Within PBEsol, SrKAs in F-43m, cubic is found to have a bulk modulus of 27 GPa. Within r²SCAN, Au1 N1 Ni2 Zn1 in P4/mmm (constrained to the MgNi₂AuN lattice) is found to have a softest optical mode frequency at q = 0 (negative if unstable) of 43.10 cm^-1. τ-AlMn was studied in LDA+SOC, where its electronic DOS in a window of about ±0.2 eV centered on the Fermi energy equals 0.613 states/eV per atom, its maximum site-projected spin moment equals 2.246 Bohr magnetons and its largest absolute orbital contribution to an atom's magnetic moment equals 0.031 Bohr magnetons. In the lab, AlMn (τ, P4/mmm) shows an ordered moment of 1.94 μB (for Mn). Within LDA, NaKPH in P3m1, trigonal is found to have an atomic volume of 20.9 Å^3/atom. PdRb$_2$H$_4$ in P4$_2$/mnm, tetragonal was studied in PBEsol+DMFT, where its largest paramagnetic-state d-shell local moment at long times equals 0.000 Bohr magnetons and its maximum instantaneous local moment of a d shell equals 0.660 Bohr magnetons. TeSe$_2$ in C2/m, monoclinic (+2% [001] uniaxial strain) was studied in r²SCAN+D4, where its elastic strain energy equals 1.342 meV per atom and its longitudinal stress in uniaxial tension (+) or compression (−) equals 0.760 GPa. Cu$_2$ScInO$_2$Te$_2$ in P4mm, tetragonal was studied in PBEsol, where its electronic DOS in a window of about ±0.2 eV centered on the Fermi energy equals 0.243 states/eV per atom. Within BEEF-vdW, Ga$_2$Ag$_2$Y in Fmmm, orthorhombic is found to have an electronic DOS in a window of about ±0.4 eV centered on the Fermi energy of 0.561 states/eV per atom. Within r²SCAN, AlYO$_2$S in P4mm, tetragonal is found to have an atomic volume of 14.6 Å^3/atom. Within PET-OMAD-S (machine-learned potential), ZnAg$_2$GeSe$_2$S$_2$ in C2, monoclinic is found to have an atomic volume of 22.4 Å^3/atom. Within MACE-MPA-0 (machine-learned potential), HfCo2In in Immm is found to have an atomic volume of 15.1 Å^3/atom. Within r²SCAN, InNi$_2$Ba$_2$ in R-3m, rhombohedral (pressurized to 1 GPa) is found to have an electronic DOS in a window of about ±0.2 eV centered on the Fermi energy of 1.001 states/eV per atom.